Computed values

crystal & symmetry & functional & conductivity with 10¹⁹ electrons per cm³ at 600 K by AMSET [S/cm] & mobility with 10¹⁹ electrons per cm³ at 600 K by AMSET [cm²/(V s)] \\
\hline
ordered Hg$_{0.5}$Zn$_{0.5}$Te & P$\bar{4}$m2 & AMSET without the carriers' screening of phonons (r²SCAN's bands fitted to HSE06's, with spin-orbit coupling) & 405 & 253 \\